First-principles data

Task: estimate the r²SCAN result for Mg2RhPt9 [P4/mmm].
Answer: V/N 15.1 Å³/atom

Q: What does r²SCAN give for HfPSe [Immm]?
A: The real part of the dielectric constant at a wavelength of 633 nm is 14 and the ε″(633 nm) is 5.6.